Computed values

Sc2Hf2O7 (Fd-3m) was studied in r2SCAN meta-GGA, where its cell volume per atom equals 11.9 Å3/atom.